First-principles data

DFT-PBEsol gives Si substituting for Al at the coincidence interface of NiAl(110) with N-terminated wurtzite AlN(0001̄) (one impurity atom per 0.93 nm², near-coincidence match of 8:11 surface cells, in-plane rotation 12.4°, misfit accommodated by straining AlN 3.7% and -2.7%) (remark: the same calculation in r2SCAN missed its lab check; an idealized interface, with no sites tried inside the AlN; the conductor would break within itself first) a Δ(2γ_int) per solute atom in the Rice-Wang model, solute on the NiAl fracture surface (negative = embrittling) of -0.07 eV.
DFT (r2SCAN) gives interstitial C at the coincidence interface of Al3Sc(111) with N-terminated WC-type TaN(0001) (one solute atom per 0.87 nm², matched at 1:4 surface cells, rotated by 0°, TaN strained by -1.6% and -1.6%) (remark: this method missed its lab check; an idealized interface, with no sites tried inside the TaN; the conductor would break within itself first; the fracture surfaces are metastable) a Δ(2γ_int) per solute atom in the Rice-Wang model, solute on the Al₃Sc fracture surface (negative = embrittling) of -0.59 eV and a segregation-induced change in W_sep per unit area (solute staying on the Al₃Sc fracture surface) of -0.11 J m⁻².
DFT (r2SCAN) gives sigma-5 (310)[001] symmetric tilt grain boundary in fcc Rh with Mg impurity (0.91 nm² per solute atom) (remark: only its sign was checked against measurements) a ΔW_sep per solute atom (Rice-Wang), solute at the most stable site of either fracture surface, negative for embrittlement of -0.69 eV and a Δ(2γ_int), solute at its most stable site on either fracture surface of -0.12 J m⁻².
RPBE gives Mo at the coincidence interface of Rh(111) with N-terminated WC-type TaN(0001) (one solute atom per 1.00 nm², matched at 16:13 surface cells, rotated by 13.9°, TaN strained by 1.5% and 1.5%) (remark: the same calculation in r2SCAN missed its lab check; an idealized interface, with no sites tried inside the TaN; the fracture surfaces are metastable) a Rice-Wang change in work of separation per solute atom, solute on the Rh fracture surface (negative if embrittling) of -0.02 eV.